Relaxed structures from a DFT study of Si on As's site next to a vacancy of As in GaAs (F-43m)

They can include metastable forms and reference structures, such as a clean host or a free molecule. Learned potentials proposed many of the starting structures, and made any amorphous part.

A periodic cell (As126Ga128Si, charge +2), relaxed in HSE06:
255
Lattice="-11.3671 11.3671 11.3671 11.3671 -11.3671 11.3671 11.3671 11.3671 -11.3671" pbc="T T T"
Ga 11.37 8.526 -8.526
Ga 8.535 11.377 -8.521
As 7.117 7.112 -7.103
As 9.949 9.948 -7.106
As 7.108 12.792 -7.104
Ga 5.723 5.704 -5.652
Ga 11.373 5.683 -5.682
Ga 8.536 8.534 -5.676
Ga 14.213 8.516 -5.694
Ga 5.694 11.384 -5.671
As 7.117 4.256 -4.254
As 12.789 4.262 -4.263
As 18.459 4.27 -4.251
As 4.268 7.109 -4.254
As 9.949 7.103 -4.263
As 12.783 9.931 -4.277
As 7.109 9.951 -4.259
As 4.262 12.794 -4.259
As 7.095 15.623 -4.275
As 4.261 18.468 -4.262
Ga 5.681 2.848 -2.837
Ga 11.365 2.847 -2.846
Ga 17.042 2.835 -2.834
Ga 2.855 5.697 -2.817
Ga 8.533 5.689 -2.836
Ga 14.212 5.678 -2.846
Ga 5.694 8.535 -2.832
Ga 11.372 8.517 -2.845
Ga 2.847 11.378 -2.832
Ga 8.532 11.37 -2.842
Ga 5.678 14.215 -2.84
As 1.424 1.419 -1.414
As 7.1 1.427 -1.421
As 12.788 1.429 -1.426
As 18.47 1.421 -1.419
As 4.266 4.263 -1.413
As 9.947 4.262 -1.42
As 15.629 4.263 -1.42
As 1.422 7.108 -1.413
As 7.104 7.101 -1.42
As 12.789 7.097 -1.425
As 4.263 9.948 -1.419
As 9.94 9.934 -1.425
As 1.418 12.791 -1.42
As 7.103 12.786 -1.424
As 4.254 15.631 -1.425
As 1.418 18.469 -1.42
Ga 0 -0.001 0.004
Ga 5.673 0.011 -0.006
Ga 11.353 0.029 -0.011
Ga 17.048 0.004 0.002
Ga 2.842 2.844 0.006
Ga 14.207 2.846 0.001
Ga 19.89 2.839 0.005
Ga 8.52 2.85 -0.001
Ga 0.003 5.681 0.006
Ga 5.686 5.685 0.008
Ga 11.369 5.68 0
Ga 2.845 8.528 0.008
Ga 8.525 8.514 0.003
Ga 14.225 8.503 -0.016
Ga 11.387 11.306 -0.003
Ga 0.003 11.364 -0.001
Ga 5.678 11.369 0.003
Ga 2.835 14.211 0
Ga 8.476 14.227 0.009
Ga 5.658 17.064 -0.014
Ga 2.833 19.896 -0.004
As 1.421 -1.421 1.421
As 7.09 -1.405 1.428
As 12.789 -1.377 1.419
As 18.488 -1.404 1.414
As -1.417 1.424 1.42
As 4.261 1.424 1.424
As 9.941 1.432 1.422
As 15.634 1.429 1.42
As 1.423 4.263 1.423
As 7.102 4.263 1.424
As 12.787 4.263 1.421
As -1.418 7.102 1.421
As 4.261 7.102 1.423
As 9.941 7.094 1.421
As 15.634 7.096 1.419
As 1.421 9.947 1.421
As 7.091 9.93 1.413
As 12.788 9.903 1.42
As 9.914 12.748 1.376
As -1.416 12.786 1.418
As 4.255 12.787 1.418
As 1.418 15.63 1.418
As 7.066 15.63 1.419
As -1.416 18.475 1.42
As 4.254 18.475 1.418
Ga 11.38 -2.78 2.828
Ga 2.842 -0.003 2.838
Ga 8.523 0.014 2.841
Ga 0.003 2.842 2.84
Ga 5.683 2.843 2.844
Ga 11.365 2.85 2.844
Ga 17.054 2.847 2.844
Ga 2.844 5.68 2.846
Ga 8.52 5.679 2.848
Ga 14.208 5.68 2.84
Ga 0.001 8.526 2.838
Ga -2.834 11.367 2.836
Ga 2.837 11.366 2.841
Ga 0.001 14.209 2.838
Ga 2.835 17.048 2.838
Ga -2.82 17.055 2.849
Ga 17.088 -2.795 2.862
Ga 14.219 0.029 2.855
Ga 5.676 8.515 2.851
Ga 11.357 8.498 2.851
Ga 8.487 11.325 2.861
Ga 5.658 14.197 2.852
As 7.101 -4.26 4.263
As 12.754 -4.227 4.292
As 4.263 -1.424 4.259
As 9.942 -1.413 4.266
As 15.636 -1.402 4.271
As 1.423 1.419 4.257
As 7.103 1.422 4.265
As 12.786 1.432 4.267
As -1.425 4.264 4.252
As 4.265 4.263 4.265
As 9.943 4.262 4.265
As 15.629 4.262 4.261
As 1.421 7.108 4.257
As 7.1 7.099 4.266
As 12.787 7.094 4.267
As -1.42 9.947 4.259
As 4.26 9.949 4.258
As 9.942 9.933 4.266
As -4.26 12.787 4.26
As 1.421 12.791 4.258
As 7.094 12.783 4.266
As -1.411 15.631 4.266
As 4.254 15.63 4.264
As 1.42 18.469 4.259
Ga 11.384 -5.693 5.737
Ga 8.526 -2.841 5.682
Ga 14.231 -2.797 5.723
Ga 0.006 -0.001 5.675
Ga 5.684 -0.006 5.677
Ga 11.367 0.014 5.686
Ga -2.835 2.845 5.677
Ga 2.852 2.828 5.675
Ga 8.521 2.845 5.688
Ga 14.209 2.85 5.688
Ga -0.008 5.688 5.661
Ga 5.682 5.68 5.695
Ga 11.361 5.679 5.688
Ga -2.85 8.534 5.672
Ga 2.844 8.525 5.675
Ga 8.514 8.512 5.694
Ga 14.206 8.513 5.683
Ga 11.347 11.325 5.722
Ga -0.005 11.377 5.673
Ga 5.673 11.355 5.694
Ga -2.835 14.212 5.677
Ga 2.836 14.206 5.686
Ga 8.487 14.187 5.722
Ga 5.675 17.047 5.681
As 12.79 -7.104 7.143
As 4.263 -4.265 7.102
As 9.945 -4.26 7.108
As 7.108 -1.423 7.1
As 12.78 -1.405 7.118
As -1.418 1.42 7.101
As 4.278 1.418 7.099
As 9.943 1.422 7.105
As 1.422 4.275 7.069
As 7.098 4.252 7.11
As 12.784 4.263 7.106
As -1.423 7.112 7.091
As 4.25 7.109 7.099
As 9.942 7.099 7.108
As 7.098 9.94 7.11
As 12.795 9.93 7.118
As -4.267 9.951 7.099
As 1.428 9.963 7.087
As -7.102 12.786 7.105
As -1.422 12.792 7.101
As 4.261 12.788 7.105
As 9.943 12.783 7.114
Ga 11.356 -8.537 8.55
Ga 8.527 -5.687 8.533
Ga 5.692 -2.849 8.517
Ga 11.372 -2.842 8.535
Ga 2.86 -0.03 8.483
Ga 8.531 -0.006 8.524
Ga 0.039 2.841 8.474
Ga 11.364 2.843 8.526
Ga 2.875 5.626 8.507
Ga -2.874 5.704 8.485
Ga 8.513 5.68 8.526
Ga 14.201 5.685 8.523
Ga -5.694 8.535 8.515
Ga 5.682 8.507 8.526
Ga 11.357 8.515 8.533
Ga -0.02 8.572 8.488
Ga -8.529 11.369 8.53
Ga -2.855 11.383 8.514
Ga 2.84 11.371 8.527
Ga 8.515 11.355 8.535
Ga 5.65 2.866 8.558
As 7.106 -4.265 9.945
As 4.269 -1.428 9.939
As 9.949 -1.424 9.945
As 1.398 1.381 9.93
As 7.109 1.418 9.931
As -1.442 4.224 9.91
Si 4.283 4.331 9.926
As 9.944 4.263 9.943
As -4.271 7.109 9.94
As 1.464 7.149 9.888
As -7.107 9.948 9.946
As 4.266 9.947 9.942
As 9.95 9.949 9.948
As -1.43 9.965 9.939
As 9.944 -7.104 9.954
As 7.11 7.11 9.959
Ga 3.17 2.598 11.039
Ga -0.307 6.017 11.033
Ga 5.725 -0.03 11.348
Ga 5.701 5.627 11.333
Ga -2.882 8.57 11.345
Ga 5.687 -5.689 11.364
Ga 8.535 -2.851 11.362
Ga 8.533 2.828 11.356
Ga 11.363 5.68 11.365
Ga 8.533 8.525 11.364
Ga 2.827 8.574 11.381
As 4.32 7.149 12.745
As 7.104 -7.105 12.786
As 7.118 -1.436 12.792
As 4.278 1.38 12.812
As 7.139 4.275 12.786
As -1.451 7.14 12.822
Ga 8.523 -5.684 14.202
Ga 5.686 -2.85 14.203
Ga 2.843 -0.061 14.189
Ga 5.735 2.841 14.17
Ga -2.896 5.673 14.192
Ga -5.694 8.525 14.203
Ga -0.316 2.515 14.524
Ga 3.176 6.017 14.515
As 7.104 -4.264 15.627
As 4.266 -1.433 15.635
As 1.464 1.381 15.661
As 4.299 4.224 15.651
As -1.451 4.3 15.659
Ga 5.677 -5.678 17.042
Ga 5.683 0.003 17.043
Ga 2.832 2.86 17.099

A periodic cell (As126Ga128Si), relaxed in HSE06:
255
Lattice="-11.3671 11.3671 11.3671 11.3671 -11.3671 11.3671 11.3671 11.3671 -11.3671" pbc="T T T"
Ga 11.371 8.529 -8.528
Ga 8.529 11.374 -8.523
As 7.121 7.107 -7.105
As 9.949 9.949 -7.105
As 7.105 12.792 -7.102
Ga 5.711 5.698 -5.669
Ga 11.374 5.682 -5.676
Ga 17.035 5.68 -5.678
Ga 8.534 8.531 -5.678
Ga 14.208 8.522 -5.687
Ga 5.686 11.377 -5.677
As 12.79 4.258 -4.257
As 4.265 7.102 -4.26
As 9.949 7.103 -4.259
As 15.622 7.103 -4.257
As 7.103 9.945 -4.263
As 12.782 9.939 -4.268
Ga 11.367 2.837 -2.838
Ga 2.84 5.678 -2.841
Ga 8.528 5.686 -2.836
Ga 14.205 5.682 -2.835
Ga 5.686 8.528 -2.837
Ga 11.366 8.526 -2.835
Ga 2.841 11.37 -2.838
Ga 8.519 11.369 -2.841
Ga 5.67 14.213 -2.846
As 4.262 4.261 -1.421
As 9.945 4.26 -1.418
As 15.634 4.259 -1.426
As 1.419 7.096 -1.421
As 7.102 7.103 -1.418
As 12.785 7.105 -1.415
As 4.254 9.939 -1.42
As 9.936 9.944 -1.421
As 7.072 12.774 -1.434
As 4.254 15.634 -1.422
Ga 11.362 -0.001 0.002
Ga 2.843 2.838 0.001
Ga 8.516 2.841 -0.001
Ga 14.209 2.84 -0.004
Ga 19.886 2.837 -0.003
Ga -0.002 5.675 0.001
Ga 5.681 5.683 0.004
Ga 11.363 5.685 0.006
Ga 17.049 5.682 -0.001
Ga 2.838 8.518 0.004
Ga 8.519 8.527 0.004
Ga 0.003 11.359 0.001
Ga 5.671 11.36 0.003
Ga 11.343 11.358 0.016
Ga 2.838 14.209 -0.001
Ga 8.497 14.181 -0.027
Ga 5.68 17.043 0.006
Ga 2.836 19.895 -0.008
As 1.421 -1.416 1.417
As 12.786 -1.421 1.421
As 18.483 -1.413 1.413
As -1.419 1.425 1.419
As 4.266 1.417 1.422
As 9.939 1.42 1.419
As 15.63 1.42 1.418
As 1.425 4.262 1.424
As 7.1 4.262 1.424
As 12.79 4.262 1.421
As 18.469 4.262 1.419
As -1.42 7.099 1.423
As 4.267 7.108 1.426
As 9.94 7.104 1.425
As 1.421 9.94 1.425
As 7.115 9.965 1.423
As -1.414 12.781 1.423
As 4.255 12.788 1.422
As 1.416 15.629 1.419
As -1.414 18.478 1.416
As 4.253 18.471 1.415
Ga 5.666 -2.837 2.837
Ga 2.835 0.006 2.843
Ga 8.517 -0.001 2.84
Ga 14.205 0.004 2.838
Ga -0.002 2.846 2.845
Ga 5.678 2.843 2.848
Ga 11.361 2.844 2.838
Ga 17.049 2.842 2.842
Ga 8.517 5.686 2.849
Ga 14.21 5.685 2.845
Ga 0.002 8.518 2.847
Ga 5.691 8.535 2.847
Ga 11.365 8.527 2.839
Ga -2.832 11.361 2.847
Ga 2.84 11.365 2.847
Ga 8.548 11.404 2.835
Ga 0.006 14.197 2.85
Ga 5.68 14.216 2.833
Ga -2.817 17.05 2.847
Ga 2.838 17.048 2.84
Ga 17.076 -2.815 2.859
Ga 2.845 5.685 2.851
As 9.951 9.966 4.248
As 7.07 -4.25 4.275
As 12.748 -4.234 4.288
As 4.254 -1.418 4.26
As 9.938 -1.423 4.263
As 15.633 -1.409 4.266
As 1.419 1.427 4.266
As 7.102 1.42 4.264
As 12.783 1.422 4.258
As -1.428 4.266 4.262
As 4.262 4.264 4.273
As 9.943 4.263 4.262
As 15.634 4.264 4.268
As -4.265 7.108 4.269
As 1.421 7.102 4.271
As 7.099 7.108 4.273
As 12.787 7.108 4.262
As -1.418 9.936 4.274
As 4.259 9.947 4.267
As -4.262 12.785 4.261
As 1.416 12.766 4.283
As 7.102 12.794 4.254
As -1.409 15.625 4.271
As 4.254 15.625 4.263
As 1.419 18.47 4.262
Ga 8.512 -2.842 5.683
Ga 14.224 -2.817 5.705
Ga -0.001 0.007 5.684
Ga 5.678 -0.001 5.682
Ga 11.361 0.003 5.678
Ga -2.842 2.845 5.69
Ga 2.838 2.844 5.698
Ga 8.518 2.847 5.688
Ga 14.202 2.845 5.679
Ga -5.677 5.684 5.695
Ga -0.001 5.674 5.689
Ga 5.674 5.688 5.709
Ga 11.363 5.687 5.681
Ga -2.837 8.517 5.699
Ga 2.844 8.522 5.697
Ga 8.528 8.539 5.678
Ga 0.004 11.33 5.72
Ga 5.685 11.367 5.681
Ga -2.834 14.2 5.682
Ga 2.839 14.2 5.687
As 9.94 -4.264 7.1
As 7.102 -1.419 7.105
As 12.779 -1.416 7.109
As -1.423 1.421 7.11
As 4.275 1.422 7.104
As 9.944 1.42 7.102
As 15.621 1.424 7.101
As -4.251 4.264 7.124
As 1.419 4.272 7.111
As 7.096 4.253 7.115
As 12.785 4.266 7.101
As -1.414 7.091 7.125
As 4.233 7.099 7.125
As 9.944 7.112 7.097
As -4.266 9.945 7.105
As 7.1 9.945 7.105
As -1.42 12.777 7.112
As 4.259 12.778 7.108
As -4.255 15.621 7.108
As 1.41 9.889 7.161
Ga 8.521 -5.689 8.52
Ga 11.366 -2.852 8.526
Ga 5.685 -2.845 8.523
Ga 2.854 -0.014 8.501
Ga 8.53 -0.005 8.526
Ga 11.365 2.843 8.521
Ga -0.002 2.853 8.523
Ga 8.516 5.689 8.522
Ga 14.203 5.69 8.522
Ga -5.683 8.522 8.527
Ga 5.678 8.51 8.524
Ga 11.367 8.559 8.487
Ga 2.838 11.348 8.531
Ga -2.842 11.356 8.531
Ga 8.529 11.371 8.508
Ga -5.696 14.205 8.517
Ga 5.69 14.205 8.513
Ga 5.643 2.867 8.571
Ga -2.817 5.678 8.56
Ga 2.841 5.654 8.584
Ga 0.005 8.433 8.625
As 9.942 -7.108 9.944
As 7.105 -4.267 9.944
As 4.266 -1.424 9.946
As 9.95 -1.428 9.945
As 1.393 1.385 9.936
As 7.114 1.419 9.934
As 12.783 1.421 9.946
Si 4.278 4.321 9.933
As 9.946 4.266 9.939
As 12.78 7.125 9.924
As -7.109 9.949 9.937
As 9.952 9.96 9.935
As -4.269 12.784 9.941
As 1.421 12.782 9.948
As 7.102 12.781 9.939
As -1.401 4.239 9.995
As -4.264 7.096 9.952
As 7.108 7.109 9.958
As -1.422 9.932 9.959
As 4.248 9.92 9.954
As 1.367 6.94 10.099
Ga 3.093 2.662 11.102
Ga 5.691 5.626 11.336
Ga 11.369 -11.361 11.362
Ga 8.531 -2.85 11.365
Ga 2.843 -2.84 11.369
Ga 5.715 -0.014 11.353
Ga 8.536 2.831 11.361
Ga 11.367 5.69 11.354
Ga -2.825 8.495 11.371
Ga 2.796 8.493 11.356
Ga 8.535 8.529 11.353
Ga -5.681 11.358 11.366
Ga 5.672 11.356 11.361
Ga 0.056 5.359 11.69
As 4.263 -4.263 12.789
As 1.418 -1.42 12.787
As 7.114 -1.43 12.794
As 4.272 1.393 12.805
As -1.4 1.475 12.77
As -4.26 4.262 12.786
As 7.142 4.274 12.786
As -1.409 7.053 12.804
As 4.311 7.131 12.754
As -4.256 9.929 12.787
Ga 0.067 3.212 13.833
Ga 8.519 -5.683 14.21
Ga 5.676 -2.836 14.212
Ga 2.804 0.022 14.221
Ga 5.724 2.843 14.169
Ga -2.875 5.71 14.237
Ga -0.027 8.536 14.182
Ga 3.081 5.936 14.439
As 1.362 1.594 15.448
As 4.247 -1.406 15.624
As 4.291 4.229 15.638
As -1.402 4.275 15.568
Ga 0.009 0.097 16.95
Ga 2.837 -2.831 17.048
Ga 5.678 -0.001 17.047
Ga -2.821 2.847 17.012
Ga 2.795 2.827 17.018
Ga -0.028 5.657 17.053
As 1.409 -1.364 18.412
As -1.416 1.434 18.448
As 4.246 1.43 18.447
As 4.259 -4.257 18.47
As -4.252 4.26 18.451
As 1.419 4.263 18.466
Ga 2.837 0.004 19.876
Ga -0.003 2.842 19.888
As 1.423 1.424 21.307

A periodic cell (As126Ga128Si, charge -2), relaxed in r2SCAN:
255
Lattice="-11.3357 11.3357 11.3357 11.3357 -11.3357 11.3357 11.3357 11.3357 -11.3357" pbc="T T T"
As 12.749 7.081 -7.083
As 9.911 9.91 -7.09
Ga 11.337 5.664 -5.658
Ga 17.006 5.663 -5.664
Ga 8.493 8.495 -5.671
Ga 14.168 8.499 -5.666
Ga 11.323 11.333 -5.674
Ga 8.494 14.162 -5.67
Ga 5.689 5.658 -5.646
As 7.079 9.912 -4.251
As 12.743 9.915 -4.254
As 9.91 12.742 -4.253
As 7.059 15.578 -4.269
As 7.102 4.243 -4.226
As 12.757 4.244 -4.244
As 4.251 7.081 -4.249
As 9.917 7.084 -4.245
As 15.585 7.081 -4.245
Ga 5.667 2.825 -2.827
Ga 8.511 5.662 -2.818
Ga 14.168 5.668 -2.826
Ga 5.661 8.494 -2.832
Ga 11.327 8.508 -2.823
Ga 2.827 11.335 -2.827
Ga 8.49 11.329 -2.829
Ga 5.66 14.161 -2.834
Ga 2.831 17.002 -2.833
As 7.086 1.41 -1.409
As 9.928 4.244 -1.405
As 15.605 4.242 -1.437
As 4.248 4.251 -1.416
As 1.415 7.074 -1.417
As 7.086 7.084 -1.412
As 12.751 7.088 -1.41
As 4.243 9.911 -1.412
As 9.917 9.928 -1.406
As 7.065 12.74 -1.417
As 1.412 12.757 -1.41
As 4.249 15.587 -1.415
Ga 5.66 -0.001 0.006
Ga 2.827 2.834 -0.003
Ga 8.503 2.826 0.008
Ga 14.181 2.825 -0.012
Ga 19.828 2.821 -0.008
Ga 5.666 5.667 0.002
Ga 11.335 5.67 0.01
Ga 16.994 5.668 0
Ga 2.83 8.492 0.001
Ga 8.497 8.511 0.002
Ga -0.001 11.337 0.01
Ga 5.666 11.324 0.002
Ga 8.533 14.105 0.003
Ga 2.836 14.17 0.006
Ga 2.831 19.828 0.002
Ga 11.27 11.378 0.06
As 7.074 -1.417 1.42
As 4.243 1.421 1.42
As 9.921 1.406 1.42
As 15.584 1.401 1.41
As 21.235 1.399 1.417
As 1.411 4.25 1.42
As 7.084 4.25 1.421
As 12.758 4.244 1.41
As 18.412 4.244 1.412
As -1.42 7.081 1.419
As 4.263 7.095 1.424
As 9.917 7.091 1.422
As 15.578 7.088 1.417
As 1.42 9.917 1.421
As 7.125 9.959 1.426
As -1.419 12.754 1.423
As 4.257 12.756 1.42
As 1.413 15.585 1.422
As 4.25 18.41 1.417
As 1.412 21.253 1.413
Ga 5.655 -2.832 2.835
Ga 2.823 0.002 2.834
Ga 8.498 -0.009 2.84
Ga 14.16 -0.022 2.826
Ga 19.804 -0.032 2.825
Ga -0.015 2.825 2.832
Ga 5.663 2.836 2.84
Ga 11.336 2.828 2.832
Ga 16.994 2.823 2.827
Ga 2.838 5.67 2.838
Ga 8.499 5.675 2.839
Ga 14.159 5.67 2.833
Ga 0.004 8.496 2.838
Ga 5.696 8.527 2.832
Ga 11.336 8.523 2.833
Ga -2.829 11.333 2.845
Ga 2.842 11.338 2.837
Ga 8.615 11.443 2.76
Ga 0.001 14.161 2.848
Ga 5.693 14.185 2.822
Ga -2.835 16.997 2.838
Ga 2.836 16.997 2.841
Ga -0.005 19.832 2.829
As 4.24 -1.415 4.249
As 12.748 1.406 4.247
As 18.412 1.408 4.246
As -1.428 4.249 4.246
As 15.573 4.244 4.241
As 9.935 9.965 4.233
As 7.126 12.766 4.218
As 12.768 -4.252 4.262
As 7.063 -4.239 4.261
As 9.915 -1.429 4.254
As 15.581 -1.426 4.251
As 1.409 1.419 4.251
As 7.082 1.415 4.253
As 9.918 4.25 4.25
As 4.251 4.254 4.259
As 1.421 7.086 4.256
As 7.086 7.094 4.26
As 12.746 7.091 4.251
As -1.413 9.91 4.257
As 4.263 9.928 4.252
As -4.249 12.742 4.259
As 1.416 12.735 4.269
As -1.414 15.584 4.26
As 4.254 15.577 4.254
Ga 8.519 8.534 5.649
Ga 11.319 -5.626 5.665
Ga 8.491 -2.833 5.677
Ga 14.163 -2.835 5.669
Ga 5.658 0.001 5.67
Ga 11.328 -0.008 5.67
Ga 16.996 -0.01 5.664
Ga 2.825 2.837 5.678
Ga 8.494 2.839 5.674
Ga 14.16 2.826 5.665
Ga -0.005 5.661 5.668
Ga 5.658 5.68 5.692
Ga 11.329 5.674 5.67
Ga 16.987 5.662 5.657
Ga -2.831 8.494 5.676
Ga 2.847 8.504 5.678
Ga -5.674 11.329 5.679
Ga 0.007 11.304 5.7
Ga 5.702 11.352 5.65
Ga -2.832 14.162 5.674
Ga 2.841 14.157 5.676
As 9.907 -4.239 7.106
As 7.077 -1.411 7.091
As 12.748 -1.417 7.095
As 4.256 1.42 7.084
As 9.915 1.416 7.086
As 15.577 1.41 7.083
As 7.072 4.243 7.096
As 12.747 4.25 7.084
As 1.41 4.26 7.082
As -1.42 7.076 7.089
As 4.219 7.077 7.107
As 9.908 7.094 7.082
As 15.58 7.084 7.083
As -4.252 9.912 7.09
As 1.407 9.867 7.129
As 7.085 9.918 7.083
As -7.086 12.741 7.103
As -1.414 12.744 7.092
As 4.259 12.732 7.088
Ga 8.496 -5.673 8.498
Ga 14.16 -5.683 8.486
Ga 5.661 -2.829 8.507
Ga 11.333 -2.832 8.513
Ga 2.83 0.003 8.489
Ga 8.499 0.001 8.51
Ga -0.018 2.849 8.49
Ga 11.328 2.836 8.505
Ga -2.856 5.658 8.48
Ga 8.476 5.68 8.511
Ga -5.67 8.494 8.508
Ga 5.662 8.487 8.506
Ga 11.336 8.527 8.472
Ga -2.831 11.326 8.508
Ga 2.842 11.297 8.516
Ga 8.518 11.352 8.466
Ga 0.005 14.159 8.51
Ga 5.702 14.164 8.466
Ga 5.617 2.865 8.551
Ga 2.818 5.637 8.566
Ga 0.008 8.412 8.587
As 9.914 -7.095 9.914
As 7.078 -4.255 9.919
As 4.244 -1.409 9.924
As 9.919 -1.415 9.928
As 1.373 1.394 9.92
As 7.085 1.42 9.912
As -1.482 4.226 9.876
Si 4.26 4.309 9.909
As 9.909 4.254 9.917
As -4.254 7.08 9.918
As 7.061 7.077 9.95
As 12.744 7.095 9.905
As -7.09 9.911 9.925
As -1.418 9.909 9.922
As 4.22 9.854 9.949
As 9.916 9.929 9.906
As 1.423 12.736 9.92
As 7.081 12.732 9.909
As 1.331 6.925 10.045
Ga 3.086 2.656 11.083
Ga 11.327 -5.675 11.332
Ga 2.819 -2.816 11.349
Ga 8.499 -2.837 11.336
Ga 5.68 0.004 11.338
Ga 8.49 2.837 11.343
Ga -5.653 5.653 11.344
Ga 11.33 5.671 11.33
Ga -2.836 8.5 11.34
Ga 8.491 8.504 11.322
Ga 0.007 11.314 11.344
Ga 5.652 11.297 11.327
Ga 5.602 5.636 11.35
Ga 2.798 8.382 11.37
Ga -0.063 5.343 11.548
As -4.219 4.251 12.744
As -1.428 7.083 12.735
As 9.913 7.086 12.747
As 1.411 -1.393 12.757
As 7.086 -1.421 12.761
As 4.248 1.394 12.796
As -1.242 1.623 12.818
As 7.086 4.259 12.759
As 4.122 6.924 12.838
As 1.414 9.888 12.754
As 7.039 9.867 12.761
Ga 0.532 3.874 13.639
Ga 8.49 -5.672 14.167
Ga 5.655 -2.828 14.177
Ga 2.772 0.041 14.234
Ga 5.679 2.849 14.186
Ga 2.621 5.344 14.234
Ga -2.832 5.71 14.184
Ga 5.58 8.413 14.162
Ga -0.008 8.471 14.176
As 1.349 1.625 15.408
As -1.28 4.314 15.448
As 7.077 -4.251 15.587
As 4.239 -1.408 15.587
As 7.08 7.076 15.588
As 4.293 4.226 15.652
Ga 0.072 0.107 16.888
Ga -2.72 2.859 16.887
Ga 2.831 -2.825 17.006
Ga 2.83 2.77 16.971
As 1.407 -1.376 18.379
As -1.386 1.43 18.378
As -4.194 4.237 18.362
As 1.424 4.251 18.388
Ga 2.831 -0.011 19.837
Ga 0.011 2.849 19.811
As 1.412 1.421 21.247
Ga -0.004 0.003 22.662
